Simulation summary

Crystal & Space group & System & Functional & Share of the equilibrium shape on {211} [%] \\
\hline
CaSi2O5 & P-1 & face: (2 1 1) & r²SCAN+rVV10 & 31 \\